Simulation summary

ZnAl6SiN8 (Pm, No. 6), C atom occupying a N lattice site (CN) (site 1 of 6), 1 of 16 replaced by DFT (r2SCAN) → net spin moment of the cell 1 μB, largest spin moment on one atom 0.344 μB